Calculated properties

transition-state theory on HSE06-D3(BJ)//r2SCAN+rVV10 gives the reaction WCl5 → WCl5* (in which the surface's Si-N bond parts) on amorphous Si3N4 film surface with NH2 and NH site densities of 4.3 and 4.3 nm⁻², respectively (at a gas pressure of 10 Pa, in a 1.16 nm² simulation cell) (remark: r2SCAN+rVV10 missed its lab check on sticking probabilities; includes a surface proton's move; its edge-sharing tetrahedra may be unusually reactive; one patch of a glass that a learned potential made; the slab has a lower form; with estimated vibrations) a log10 of the first-order rate constant for reaction of the adsorbed species, in s⁻¹, at 250 °C of 0.9.
PBEsol + non-self-consistent spin-orbit coupling on rescaled r2SCAN geometries predicts that a suspended (111)-oriented film, 3.01 nm in thickness, of RuAl (Pm-3m, no. 221) (35 atomic layers, Al-terminated on both sides, T = 300 K, transport along [10-1]) (remark: not checked against measurements) has a ballistic conductance normalised to width of 33.4 G₀/nm, a ballistic electrical conductance divided by cross-section area of 0.862 ×10¹⁵ S/m², a specific ballistic conductance (G/A) divided by its bulk value of 0.645 and a conductivity relative to bulk at the same constant relaxation time of 0.406.
r²SCAN gives LaNiSn (Pnma, no. 62) (relaxed using the r2SCAN functional, b the shortest axis and a the longest) a ballistic-limit conductance per cross-sectional area, current crossing the (001) plane of 0.268 ×10¹⁵ S/m², a ballistic-limit conductance per cross-sectional area, current crossing the (100) plane of 0.370 ×10¹⁵ S/m², a ballistic-limit conductance per cross-sectional area, current crossing the (010) plane of 0.355 ×10¹⁵ S/m², a ballistic-limit conductance per cross-sectional area, current crossing the (110) plane of 0.346 ×10¹⁵ S/m², a ballistic-limit conductance per cross-sectional area, current crossing the (101) plane of 0.328 ×10¹⁵ S/m² and a ballistic-limit conductance per cross-sectional area, current crossing the (011) plane of 0.324 ×10¹⁵ S/m².
transition-state theory on rev-vdW-DF2//r2SCAN+rVV10 gives trichloro(cyclopentadienyl)hafnium adsorbed on a full inhibitor layer of acetylacetone (enol) (bound by Hacac → C5H7O2* + ½ H2; 2.7 per nm²), less one molecule per cell, on pristine W(110) (at a gas pressure of 10 Pa, in a 1.48 nm² simulation cell) (remark: not checked against measurements; with estimated vibrations) a common logarithm of the fraction of sites occupied by the intact molecule at equilibrium at 250 °C, disregarding reactions of 0.0.
HSE06-D3(BJ)//r2SCAN+rVV10 gives the reaction O-H* + AlMe2(OiPr) → O-AlMe(OiPr)* + CH4 (AlMe2(OiPr) = isopropoxodimethylaluminium) at a full inhibitor layer of (dimethylamino)trimethylsilane (bound by SiMe3(NMe2) + H* → SiC3H9* + C2H7N; 2.7 per nm²) on amorphous Al2O3 with 7.2 OH/nm² (slab cell with a surface area of 1.11 nm²) (remark: not checked against measurements; one patch of a glass that a learned potential made; the slab has a lower form) a transition-state energy relative to the separated reactants of 0.04 eV, an activation energy from the adsorbed state of 1.33 eV, an inhibitor-induced shift in transition-state energy (inhibited minus uninhibited surface, each at its best site) of 1.92 eV, a reaction energy with the products still adsorbed, referenced to the separated reactants of -2.19 eV and a net reaction energy with reactants and products at infinite separation of -2.05 eV.
scalar-relativistic r2SCAN gives an isolated pair of neutral Ne and Xe atoms (lowest electronic state found, spin-unrestricted) a ⟨S^2⟩ at 1.8 Å separation of 0.00, a ⟨S^2⟩ at 2 Å separation of 0.00, a ⟨S^2⟩ at 2.2 Å separation of 0.00, a ⟨S^2⟩ at 2.4 Å separation of 0.00, a ⟨S^2⟩ at 2.6 Å separation of 0.00 and a ⟨S^2⟩ at 2.8 Å separation of 0.00.
r²SCAN predicts that a +2 charged peroxide defect (self-trapped holes) in amorphous indium gallium zinc oxide (In:Ga:Zn = 2:1:1) (on atoms within a few Å of an O site at the top of the valence band, originally bonded to Zn at 1.92 Å, Zn at 1.98 Å, Zn at 2.09 Å, In at 2.13 Å, Fermi level at the conduction band minimum, against the perfect film) (remark: a learned potential made the glass; not checked against measurements, and a related check on crystals missed; one site in one model; the holes would rather be in the valence band) has a ΔEf (charge +2) of 2.80 eV.
r2SCAN-D4//ωB97X-D3(BJ) predicts that Cl⁻ formation from gaseous RhCl2(OH) by electron-induced ion-pair dissociation, leaving RhCl(OH)⁺ (remark: not checked against measurements; a ground state's spin is unsure) has a 0 K thermochemical threshold energy of 8.51 eV.
r2SCAN on r2SCAN+rVV10 geometries predicts that a surface Hf atom (bonded to 6 O, and to F of the adsorbate; 1.3 Å below the adsorbate-free surface's top heavy atom) beside reacted HF (split into F (on Hf) and H (on O)) on bare m-HfO2(-111) surface (θ = 0.76 nm⁻²) (remark: other products may be lower) has an atoms-in-molecules (AIM) charge on Hf in the ground state of 2.67 e and an atoms-in-molecules (AIM) charge on Hf with the core vacancy present and its charge counted of 2.83 e.
r²SCAN predicts that an O atom (bonded to 3 In and 1 Zn; 3.63 Å from the defect) at interstitial H (charge -1; as a hydroxyl; nearest metals In at 2.5 Å, Zn at 2.7 Å, In at 2.7 Å, In at 2.8 Å and Zn at 3.1 Å) in non-crystalline In–Ga–Zn oxide with [In]:[Ga]:[Zn] = 3:1:1 (remark: not checked against measurements; a learned potential made the glass; it may ionize in a larger cell; metals trap two of the electrons, and in HSE06 such forms are almost never as stable as charge +1; without the cell's charged background, about 0.2 eV higher per unit of positive charge; with the core hole its sign may differ) has an initial-state chemical shift of the O 1s binding energy from its mean in the defect-free film of -0.31 eV and an O 1s binding energy shift without final-state effects, relative to the same atom in the absence of the defect of 0.02 eV.
optB86b-vdW on r2SCAN geometries gives Pt_Ti in Ti5Si3 (P63/mcm, no. 193) (energetically preferred inequivalent site, rich-limit μ set by the bulk elements or by vacancies forming spontaneously, secondary compounds excluded) (remark: not checked against measurements; a lower electronic state may exist) a dissolution energy of Pt from bulk Pt (Ti-rich) of 0.41 eV and a dissolution energy of Pt from bulk Pt (Si-rich) of -0.83 eV.
DD-PBE0 on HSE06 geometries predicts that a vacancy of Si in alpha-quartz SiO2 (P3221) (charge -3, spin 1/2, about C1 symmetry, nucleus: O with 1 Si at 1.61 Å, with the most spin) (remark: HSE06, which gave the structure, may spread the hole too far) has an isotropic hyperfine interaction with the oxygen-17 nucleus of -83.7 MHz, a uniaxial hyperfine constant b of the oxygen-17 nucleus (A∥ = a + 2b) of -118 MHz, a ¹⁷O NQCC of -13.0 MHz and a Voronoi spin population of the atom of 0.782 electrons.